Simulation summary

an ordered In$_{0.5}$Ga$_{0.5}$Sb(11$\bar{2}$0) slab (space group P3m1) (film 6.8 angstroms in thickness) was studied in PBEsol+D3, where its electron affinity (EA) equals 4.29 eV. Within PBEsol, a neutral F vacancy in rhombohedral aluminum fluoride (32-atom simulation cell) is found to have a mean outward relaxation of the nearest neighbours around the defect of -0.032 Å and a largest host-atom relaxation distance of 0.068 Å. Within r²SCAN+D3(BJ), a neutral Ga vacancy (site 3 of 3) in In2Ga3AlP6 (space group P3m1) (36-atom cell) (remark: doubtful: the moment doesn't fit the electron count, so bands are partly filled on this k-mesh) is found to have a calculated largest energy gap near the Fermi level of 0.944 eV and a calculated electronic gap between occupied and empty levels of 0.000 eV. The (100) surface of Cd2SeS (space group Pmn21) (8.6 Å film) was studied in r2SCAN, where its electron affinity (EA) equals 4.19 eV. An ultrathin sheet of ordered Sn$_{0.5}$Ge$_{0.5}$Se$_{2}$ (space group C2/m) (thickness 1 layer) was studied in MS2, where its VBM depth below vacuum equals 5.91 eV. Within PBEsol, a BiInNi$_{2}$(100) slab (space group Pmn2$_{1}$) (film 8.0 angstroms in thickness) is found to have a specific surface energy of 1.04 J/m2. ordered Sn$_{0.5}$Si$_{0.5}$O$_{2}$ (space group Cmmm) (+1% (001) epitaxial strain, {001} in tetragonal indexing) was studied in B3LYP, where its calculated largest energy gap near the Fermi level equals 4.197 eV and its calculated electronic gap between occupied and empty levels equals 4.197 eV. Within PBEsol, a CdMnS$_{2}$(100) slab (space group Pmn2$_{1}$) (film 8.2 angstroms in thickness) is found to have a magnetic moment of 1.25 μ_B/atom.